Computed values

HSE run on substitutional Si on the C site near the SiO2/4H-SiC(1-100) interface, 0.2 Å into the amorphous SiO2 from interface 2, at a site bonded to 1 O + 3 Si (remark: one site in one model; one charge is only metastable; this method missed its lab check) finished: vertical level above valence band of 4H-SiC (charge -2 to -1) = 3.16 eV, relaxation energy after the vertical transition (charge -2 to -1) = 0.71 eV, mass-weighted displacement ΔQ between the charge states (-1/-2) = 2.7 amu^½ Å